Simulation summary

thermal ALD of Ir on Ir(100) from Ir(CH2CHCH2)(CO)3, then NH3, doses: 10 Pa for 2 s then 100 Pa for 10 s, with 5 s purges | a mean-field microkinetic model on rev-vdW-DF2 (worse than guessing on published processes) (remark: this model missed its lab check; the precursor already loosens a ligand as it lands; the model has no sink for the precursor's carbon, so any that stays limits growth; no growth of Ir, with solid C favoured; that may be false, as this functional puts deposition too far uphill) | net growth per cycle of iridium at a deposition temperature of 100 °C 0.00 atoms/nm² | net growth per cycle of iridium at a deposition temperature of 200 °C 0.059 atoms/nm²